formula; symmetry; system; functional; DOS near EF (about ±0.4 eV) [states/eV per atom]
Mg2GaGe; P21/m; neutral Ga interstitial, 32-atom cell; r²SCAN+rVV10; 0.257